{"compound": "Al₈C₃N₄", "space_group": "R-3m", "system": "T = 300 K", "method": "r2SCAN", "frequency at 50% cumulative lattice thermal conductivity [cm^-1]": 167, "frequency at 90% cumulative lattice thermal conductivity [cm^-1]": 349}